{"compound": "β-Si3N4", "system": "B_Si–C_Si center, charge +1, spin 1, about Cs symmetry, nucleus: N with 3 Si at 1.73 to 1.75 Å, 2.79 Å from the atom with the most spin, mean of 2 alike", "method": "PBEsol on HSE06 geometries", "isotropic ¹⁴N hyperfine coupling a [MHz]": 2.02, "axial ¹⁴N hyperfine coupling b (A∥ = a + 2b) [MHz]": 1.98, "quadrupole coupling eQVzz/h of ¹⁴N [MHz]": -1.72, "net spin on the atom (in its Voronoi cell) [electrons]": 0.070}
{"compound": "wurtzite GaN", "space_group": "P63mc", "system": "interstitial F, charge 0, spin 1/2, about Cs symmetry, nucleus: N with 3 Ga at 1.88 to 1.95 Å and 1 F at 2.14 Å, with the most spin", "method": "PBEsol on HSE06 geometries", "remark": "this charge is never the stable one", "isotropic ¹⁴N hyperfine coupling a [MHz]": 24.1, "axial ¹⁴N hyperfine coupling b (A∥ = a + 2b) [MHz]": 34.1, "quadrupole coupling eQVzz/h of ¹⁴N [MHz]": 3.26, "net spin on the atom (in its Voronoi cell) [electrons]": 0.704}
{"compound": "wurtzite AlN", "system": "H_i, charge 0, spin 1/2, about C3v symmetry, nucleus: N with 4 Al at 1.88 to 1.92 Å and 1 H at 2.11 Å, 2.11 Å from the atom with the most spin, mean of 3 alike", "method": "PBEsol on HSE06 geometries", "remark": "this charge is never the stable one", "isotropic ¹⁴N hyperfine coupling a [MHz]": 9.57, "axial ¹⁴N hyperfine coupling b (A∥ = a + 2b) [MHz]": 3.39, "quadrupole coupling eQVzz/h of ¹⁴N [MHz]": 0.21, "net spin on the atom (in its Voronoi cell) [electrons]": 0.063}